First-principles data

With r²SCAN+rVV10, we obtain for InGaS3 (R3m) an average in-plane electron effective mass of 0.20 m_0.
Calculations on Y4Nb3O12(AsO4) (C2) with r²SCAN+rVV10 yield a pressure derivative of the average refractive index (dn/dP) of 2.68 10⁻³ per GPa, a stress-optical constant C<sub>max</sub> of 32.8 per TPa, a max. AOFM for longitudinal acoustic waves of 1.32 10⁻¹⁵ s³/kg and a Brillouin figure (n⁷p²/ρv)_max of 85.1 10⁻⁹ m² s/kg.
With r2SCAN, we obtain for KTl2Bi (Fm-3m) a net magnetic moment μ of 0.0 μ_B/atom.
Calculations on LiAgSr2O4 (P4/mmm) with HSE06 yield a calculated energy band gap of 2.2 eV.
With r2SCAN, we obtain for KAlGe (P-6m2, hexagonal) a volume of 29 Å³ per atom.
Calculations on Ni3InSnSe2 (R-3m) with r2SCAN yield a formation energy per atom of -0.3 eV per atom.
With r²SCAN+rVV10, we obtain for AuSbAs (P2<sub>1</sub>3, cubic) a calculated energy band gap of 0.0 eV.
Calculations on Mg2WMo2O8 (Cmc21) with r²SCAN with independent particles and HSE06's gap, at 589 nm yield a double refraction at 589 nm (if that is longer than the direct-gap wavelength) of 0.772 and a n at 589 nm (for ħω < direct E<sub>g</sub>) of 2.63.
Calculations on BaBe<sub>2</sub>Cl<sub>6</sub> (P1, triclinic) with r²SCAN+rVV10 yield a mass density of 3.02 g cm⁻³ and an E<sub>coh</sub> per atom of 4.11 eV per atom.
With r²SCAN+rVV10, we obtain for AgGe<sub>2</sub>SbTe<sub>4</sub> (P4/mmm, tetragonal) a mass density of 6.82 g cm⁻³, an energy relative to the most stable decomposition products of 72 meV/atom, an E<sub>coh</sub> per atom of 3.03 eV per atom and a density of states at the Fermi level of 0.19 per eV per atom.
With HSE06, we obtain for BaSn<sub>2</sub>SeI<sub>4</sub> (I4/mcm, tetragonal) a calculated direct band gap of 2.18 eV.
With HSE06, we obtain for PbFCl-type BiOBr an ε<sub>∞</sub> of 5.00, a frequency of the lowest-lying optic mode at the zone centre of 50 1/cm and a highest Γ-point phonon frequency including LO–TO splitting of 538 1/cm.
Calculations on Mo<sub>5</sub>Ge<sub>3</sub> (I4/mcm, tetragonal) with r2SCAN yield a volume of 15 Å³ per atom.
Calculations on NaCa<sub>3</sub>N (P6<sub>3</sub>/mmc, hexagonal) with PBEsol yield a 300 K nanowire resistivity for a square cross section 8 nm on a side of 25.9 micro-ohm cm.
Calculations on TaOCl2 (C2/m) with HSE06 yield a calculated energy band gap of 1.8 eV.
Calculations on Pd2Be11 (R3m) with r2SCAN yield an rms Fermi velocity of 5.94 10⁵ m/s.
Calculations on KWOF5 (Cm) with HSE06 yield a calculated direct band gap of 6.01 eV.
Calculations on KBiTe2 (R-3m) with HSE06 yield a volume of 37 Å³ per atom.
With r2SCAN, we obtain for Rh3In (P63/mmc) a plasma energy ħω_p (r2SCAN) of 4.16 eV, a r2SCAN resistivity of a square wire of width 8 nm at 300 K of 24.3 micro-ohm cm, a ρ<sub>ph</sub>(77 K) from Ziman's formula with r2SCAN of 2.98 micro-ohm cm, a phonon-limited temperature coefficient of resistivity α (r2SCAN, 300 K) of 0.36 % per K, a τ<sub>Drude</sub>(300 K) of 15.0 fs and a ratio of the largest to the smallest principal resistivity calculated with r2SCAN of 1.04.
With r²SCAN+rVV10, we obtain for NaLaSnSe<sub>4</sub> (Ama2, orthorhombic) a volume of 28 Å³ per atom.
Calculations on monoclinic AlNbO<sub>4</sub> (C2/m, monoclinic) with r2SCAN yield a formation energy per atom of -3.0 eV per atom.
With G0W0@r²SCAN (with r²SCAN's spin-orbit coupling added), we obtain for Tl<sub>3</sub>InBrCl<sub>3</sub> (R3m, rhombohedral) a calculated minimum direct band gap (G0W0+SOC) of 3.01 eV and a calculated difference between the direct and fundamental band gaps (G0W0+SOC) of 0.22 eV.
Calculations on HfBi (Cmcm, orthorhombic) with r2SCAN yield a net magnetic moment μ of 0.0 μ_B/atom.
With linear response in PBEsol, we obtain for Th<sub>2</sub>C<sub>2</sub>N (C2/m, monoclinic) an electron-phonon coupling constant λ of 0.43.
With r²SCAN+rVV10, from the elastic constants, we obtain for γ-CuI (F-43m) a polycrystalline longitudinal sound velocity of 3.39 km/s, a transverse elastic wave velocity v<sub>t</sub> of the polycrystalline material of 1.62 km/s and an elastic Debye temperature of 179 K. Experiment gives it a longitudinal speed of sound of 2.797 km/s (zincblende, single crystal, 300 K, Hill average of single-crystal constants, ultrasonic pulse) and a Debye temperature of 181 K (zincblende).
Calculations on BaIn<sub>4</sub>P (Cmcm, orthorhombic) with r2SCAN yield an integrated solar absorptance A<sub>sol</sub> of an optically flat surface of 28 %, a negative of the ratio of the real to the imaginary part of the permittivity at 633 nm of 0.61, a reflectance at 633 nm of 71 %, a light transmittance τ<sub>v</sub> of a layer of thickness 10 nm under daylight illumination of 22 %, a reflectance difference between polarizations at 633 nm of 11 points and a principal plasma energy ratio ħω_p,mid/ħω_p,max of 0.97.
With HSE06, we obtain for HfMo2O8 (P213) a calculated energy band gap of 5.0 eV.
Calculations on Sr2SeS (R-3m) with HSE06 yield a calculated direct band gap of 3.76 eV, a mass density of 4.08 g cm⁻³ and an energy relative to the most stable decomposition products of 6 meV/atom.
With r2SCAN, we obtain for Li2NiSn2 (I41/amd) a formation energy per atom of -0.3 eV per atom.
With r2SCAN, we obtain for LaThBe<sub>2</sub>Si<sub>2</sub> (P-3m1, trigonal) an electron-phonon resistivity at 300 K of 31 micro-ohm cm.
With rev-vdW-DF2, we obtain for TlOCN (Ima2, orthorhombic) a calculated direct band gap of 2.53 eV.
With r2SCAN, we obtain for CdGeN<sub>2</sub> (P4<sub>1</sub>2<sub>1</sub>2, tetragonal) a net magnetic moment μ of 0.0 μ_B/atom.